DFT results

zincblende AlP, interstitial Na atom / DD-RSH-CAM / nearest-neighbour Na–Al distance, charge state +1 2.56 Å